Crystal, Case, Method, Remark, Result
"Si0.5Ge0.5(100)-(2×1) surface, each dimer atom capped by one F", "etch step (*Ge)2(*SiF)GeF + F2(g) → (*Ge)(*SiF)GeF2 + *GeF (F2 breaking the Ge-Ge back bond), 1.22 nm² supercell", r2SCAN+rVV10, not checked against measurements; one random arrangement of the alloy, adsorption energy of the unreacted molecule (negative = exothermic) -0.24 eV; reaction energy relative to the separated reactants -5.85 eV
the gas-phase dissociative ionization e⁻ + V(OH)4 → V(OH)3⁺ + OH + 2 e⁻, -, ωB97M-V//ωB97X-D3(BJ), not checked against measurements, thermochemical threshold at 0 K 11.49 eV
gas-phase dissociative electron attachment e⁻ + SiI(NMe2)3 → SiI(NMe2)2⁻ + NMe2, -, ωB97M-V//ωB97X-D3(BJ), not checked against measurements, thermochemical threshold at 0 K 2.05 eV
clean (111) surface of copper, "tricarbonyl(trimethylenemethane)ruthenium adsorbed on a full inhibitor layer of aniline (bound by aniline → C6H6N* + ½ H2; 5.4 per nm²), lateral cell area 1.48 nm², under 10 Pa of gas", transition-state theory on r2SCAN+rVV10, not checked against measurements; with estimated vibrations, "log10 θ_eq of the intact molecule at 250 °C, neglecting reactions -10.9"
interstitial F in a non-crystalline In-Ga-Zn mixed oxide (In:Ga:Zn = 3:2:1 by moles of metal), "fluoride site at q = -1, F–In bond lengths 2.18 and 2.38 Å, Fermi level at the CBM, referenced to ½F2", HISS, a learned potential made the glass; not checked against measurements; one site in one model, defect formation energy E^f[X^q] for q = -1 -3.42 eV
"vacancy-compensated Mg-doped HfO2 in the antipolar Pbca structure, 3.12% Mg on cation sites, 1.56% V_O on O sites", "epitaxially strained to the (001) plane of the polar phase at +3% biaxial strain, in its own lowest-energy orientation, single Hf31MgO63 SQS", r2SCAN+rVV10, -, average AIM (Bader) charge of Mg 1.77 e; average AIM (Bader) charge of Hf 2.73 e; average AIM (Bader) charge of O -1.37 e
a parallel bilayer of MoS2 in AbA BcB stacking, "sites lettered from the bottom, anions in capitals, in an applied vertical field D/ε0, positive upward, atoms held fixed", r2SCAN+rVV10, not checked against measurements, out-of-plane electronic sheet polarizability divided by ε_0 (slope of the potential step as a function of field) 10.23 angstrom
Σ27 (552)[1-10] symmetric tilt grain boundary in CsCl-type RhAl, -, DFT-r2SCAN, not checked against measurements, "specific grain boundary energy 1.697 J/m^2; excess volume divided by interface area, δV 0.44 angstrom"
the gas-phase ligand exchange Al(C2H5)3 + Si2H6 → AlH(C2H5)2 + CH3CH2SiH2SiH3, -, PW6B95-D3(BJ)//ωB97X-D3(BJ), not checked against measurements, Δ_rH(298 K) -2.4 kJ/mol
a-InGaZnO4 cooled at a rate of 270 × 10¹² K/s, "Ga atom (bonded to 5 O; 3.51 Å from the defect) at an O vacancy holding one H (charge -1; as H on metal; the missing O was bonded to 1 In and 3 Zn; nearest metals In at 1.6 Å, In at 1.8 Å, Zn at 2.0 Å, Zn at 3.6 Å and In at 3.9 Å)", LAK on r2SCAN geometries, "such values missed their lab check; a learned potential made the glass; metals trap two of the electrons, and in HSE06 such forms are almost never as stable as charge +1; includes a lasting rearrangement of the glass", ⁷¹Ga C_Q -17.5 MHz
lone Zr atom on a free-standing graphene membrane with a 21.8° tilt grain boundary consisting of pentagons and heptagons, -, HSE06+rVV10 on r2SCAN+rVV10 geometries, the same calculation in r2SCAN+rVV10 missed its lab check, "binding strength at the deepest site, measured from the isolated atom (positive if bound) 3.36 eV; energy of the transition state for crossing the sheet, with the free atom as zero 2.38 eV; most favourable site energy, adatom on the perfect sheet taken as zero -1.35 eV; energy relative to an adatom on the pristine sheet at the transition state for passing through 4.39 eV"
baddeleyite-type HfO2, "(Sn_Hf–V_O) defect complex, charge +1, spin 1/2, on the O site with 3 Hf at a mean 2.08 Å, about C1 symmetry, nucleus: O with 4 Hf at 2.10 to 2.34 Å, 4.15 Å from the atom with the most spin", PBEsol on HSE06 geometries, this charge is never the stable one, ¹⁷O isotropic hyperfine coupling constant -7.56 MHz; ¹⁷O axial hyperfine parameter b with A∥ = a + 2b -2.00 MHz; C_Q(¹⁷O) -1.08 MHz; atomic spin population (Voronoi partitioning) 0.029 electrons